Computed values

At the DFT (r2SCAN) level, Sn4Ni2Co in C2/m, No. 12 shows a magnetic moment per atom of 0.00 μ_B/atom.

According to DFT (r2SCAN), Ti8C3N4 in C2/m, No. 12 has a magnetic moment per atom of 0.00 μ_B/atom.

At the DFT (r2SCAN) level, Fe12Ce2P7 in P-6, No. 174 (remark: the magnetic order is undecided) shows a magnetic moment per atom of 0.01 μ_B/atom.

According to r2SCAN+rVV10, PbBiO2Br (lead bismuth oxybromide) in I4mm, No. 107 has a magnetic moment per atom of 0.00 μ_B/atom.

According to r2SCAN0, Sr2Sc2B4O11 in P-1, No. 2 has a magnetic moment per atom of 0.00 μ_B/atom.

According to r2SCAN+rVV10, zircon-type ZrSiO4 has a magnetic moment per atom of 0.00 μ_B/atom.

At the r2SCAN+rVV10 level, Co2Fe5 in R-3m, No. 166 shows a magnetic moment per atom of 2.46 μ_B/atom.

According to DFT (r2SCAN), Cs3AuO (cesium auride oxide) in P63/mmc, No. 194 has a magnetic moment per atom of 0.00 μ_B/atom.

According to DFT-PBEsol, Hf3BN2 in Cmcm, No. 63 has a magnetic moment per atom of 0.00 μ_B/atom.

According to hybrid DFT (HSE06), KClO4 (potassium chlorate(VII)) in F-43m, No. 216 has a magnetic moment per atom of 0.00 μ_B/atom.

According to DFT (r2SCAN), NaAgPdSe2 in Cmc21 has a magnetic moment per atom of 0.00 μ_B/atom.

According to r2SCAN+rVV10, In4Ba5Sb6 in Pmmn, No. 59 has a magnetic moment per atom of 0.00 μ_B/atom.

According to r2SCANh, Mg3CaSiN4 in I41/a, No. 88 has a magnetic moment per atom of 0.00 μ_B/atom.

At the DFT (r2SCAN) level, Ir2Y2Si in C2/m, No. 12 shows a magnetic moment per atom of 0.00 μ_B/atom.

According to DFT (r2SCAN), Pd9Mn2Ta in I4/mmm, No. 139 has a magnetic moment per atom of 0.00 μ_B/atom.

According to DFT (r2SCAN), Ti3GeO8 in P-43m, No. 215 has a magnetic moment per atom of 0.00 μ_B/atom.

At the r2SCAN+rVV10 level, InTeS in P21 shows a magnetic moment per atom of 0.00 μ_B/atom.

According to r2SCAN+rVV10, SnNb2B in P63/mmc, No. 194 has a magnetic moment per atom of 0.00 μ_B/atom.

At the DFT (r2SCAN) level, Gd2CCl in P63/mmc, No. 194 shows a magnetic moment per atom of 3.67 μ_B/atom.

According to DFT (r2SCAN), double perovskite NbLa2LiO6 has a magnetic moment per atom of 0.00 μ_B/atom.

At the DFT (r2SCAN) level, Sn5Ga2La4 in C2/m, No. 12 shows a magnetic moment per atom of 0.00 μ_B/atom.

At the DFT (r2SCAN) level, Ag2YLiSb2 in P-3m1, No. 164 shows a magnetic moment per atom of 0.00 μ_B/atom.

At the r2SCAN+U level, Sm2MnTiO6 in P21/c (remark: 4f moments left out) shows a magnetic moment per atom of 0.00 μ_B/atom.

According to DFT (r2SCAN), Ti2NbSb in P4/mmm (remark: the magnetic order is undecided) has a magnetic moment per atom of 0.06 μ_B/atom.